Simulation summary

| compound | space group | case | functional | remark | result | observed |
|---|---|---|---|---|---|---|
| HfZr4TaN6 | P3m1 | - | PET-MAD-S 1.6 (machine-learned potential) | - | bulk modulus 230 GPa | - |
| Heusler AlCu2Hf | #225 | - | PET-OMat-S (machine-learned potential) | - | energy of formation -0.33 eV/atom | - |
| Li3H2At | #139 | - | DFT-PBEsol | - | mean electronic relative permittivity 5.271; long-wavelength refractive index (mean over directions) 2.296; birefringence (extraordinary less ordinary index) 0.052 | - |
| Hf2Sn | I4/mcm | - | HSE12+SOC | - | calculated band gap 0.00 eV | - |
| ErPdBi | F-43m | - | DFT-r2SCAN | - | largest spin moment on one atom 2.879 μB | - |
| GaCoNi2 | #216 | - | PBEsol+SOC | - | net moment 0.43 μB/atom | - |
| ordered SbN2Se0.5S1.5 | #8 | - | rVV10 | - | density of states within about 0.4 eV of the Fermi level 0.371 states/eV per atom; shear modulus (Hill average) 7.25 GPa; Young's modulus (Hill average) 19.03 GPa; energy of mixing from SbN2Se2 and SbN2S2 in the C2/m structure 1.472 meV/atom; Poisson's ratio (Hill average) 0.313 | - |
| double perovskite ScBa2SbO6 | - | - | r2SCAN+D3(BJ) | - | static permittivity 19.4 | ScBa2SbO6 (tetragonal): static permittivity 24.3 (at 1 MHz) |
| stannite-type CdCu2SiTe4 | - | +1% biaxial strain in the (001) plane | optB88-vdW | - | calculated smallest direct gap 0.299 eV | - |
| V2Zn3O8 | #2 | - | DFT-HSE06 | - | lowest optical phonon at the zone centre (negative if imaginary) 73.08 cm⁻¹ | - |
| ordered In0.5Al0.5Sb | #160 | +1.6% uniaxial strain along [11-20], other dimensions held | DFT-HSE06 | - | calculated smallest direct gap 0.915 eV; energy relative to the unstrained cell 2.284 meV/atom; uniaxial stress, positive in tension 1.406 GPa | - |
| ordered Sn0.125Si0.875 | #8 | -0.8% biaxial strain in the (001) plane | evGW0@r2SCAN | - | calculated smallest direct gap 1.131 eV | - |
| GaAl2N3 | Imm2 | -0.75% uniaxial strain along [001] | DFT-PBEsol | - | energy relative to the unstrained cell 0.328 meV/atom; uniaxial stress, positive in tension -1.244 GPa | - |
| CoW | #51 | +1.5% biaxial strain in the (001) plane | LDA+SOC | - | volume 12.6 Å³/atom | - |
| ordered Rb0.5Na0.5ZnSb | #164 | - | DFT-PBEsol | without LO-TO splitting | top optical phonon 208 cm-1 | - |
| Cu4PtCa | #187 | - | DFT-PBEsol | - | energy of formation -0.28 eV/atom | - |
| Al4Rh2Ir | #65 | - | rev-vdW-DF2 | - | density of states within about 0.2 eV of the Fermi level 0.383 states/eV per atom | - |
| Hf2WAu | P4/mmm | - | DFT (LDA) | - | volume 17.9 Å³/atom | - |
| SbAs3O4F4 | #1 | - | SevenNet-0+D3(BJ) (machine-learned potential) | without LO-TO splitting | top optical phonon 717 cm-1 | - |
| Ba4LiZn3Ge4 | I-42m | - | DFT-r2SCAN | - | energy of formation -0.56 eV/atom | - |
| Al2O3 | #160 | +1.5% biaxial strain in the (0001) plane | BLYP+D3(BJ) | - | energy relative to the unstrained cell 6.711 meV/atom; mean in-plane stress, positive in tension 7.480 GPa | - |
| NaSiH | #11 | - | AM05 | - | calculated band gap 0.41 eV | - |
| Mo4NbZr | #164 | - | DFT-PBEsol | - | lowest optical phonon at the zone centre (negative if imaginary) 165.9 cm⁻¹ | - |
| ordered Ba0.5Sr0.5Te | #166 | -1.5% uniaxial strain along [11-20] | DFT-HSE06 | - | volume 40.3 Å³/atom | - |
| ScInAl2N4 | R-3m | at 10 GPa | SCAN | - | calculated band gap 1.89 eV | - |
| Si2CN4 | #41 | - | TASK | - | calculated smallest direct gap 5.784 eV | - |
| ZnBa2Te2F2 | #115 | - | DFT-PBEsol | - | elastic constant C13 35.48 GPa; elastic constant C33 49.09 GPa; elastic constant C44 30.51 GPa; Poisson's ratio (Hill average) 0.276; longitudinal speed of sound in a polycrystal 3.631 km/s; transverse speed of sound in a polycrystal 2.018 km/s | - |
| MoWTaN3 | #146 | - | DFT-PBEsol | - | resistivity times mean free path, ρλ (in the basal plane) 7.701 10⁻¹⁶ Ω m²; resistivity times mean free path, ρλ (along c) 6.522 10⁻¹⁶ Ω m²; Poisson's ratio (Hill average) 0.274; longitudinal speed of sound in a polycrystal 6.904 km/s; transverse speed of sound in a polycrystal 3.853 km/s; elastic Debye temperature 589.0 K | - |
| ordered Mg0.5Cd0.5S0.25Te0.75 | #8 | -1.2% biaxial strain in the (001) plane | DFT-r2SCAN | - | energy relative to the unstrained cell 1.540 meV/atom; mean in-plane stress, positive in tension -0.654 GPa | - |
| AlNi4Pt2Ge5 | #139 | - | DFT-PBEsol | - | calculated band gap 0.00 eV | - |
| HfCaO3 | #63 | - | DFT-HSE06 | - | calculated band gap 4.74 eV | - |
| AlCo3 | #225 | - | WC | - | density of states within about 0.2 eV of the Fermi level 1.186 states/eV per atom; mean Fermi velocity 2.245 10⁵ m/s; spin polarisation near the Fermi level -65.09 %; largest spin moment on one atom 1.704 μB | - |